DFT results

compound & system & theory & remark & theoretical host bandgap before doping [eV] \\
\hline
O-doped 4H-SiC (P6₃mc, 1.3×10²¹ cm⁻³, 2.78% of Si sites substituted) & neutral dopants in a periodic supercell, hexagonal site with 4 C neighbours, lattice fixed at the undoped host's r2SCAN values, site symmetry m, without spin-orbit coupling & LAK on r2SCAN geometries & not checked against measurements & 3.008 \\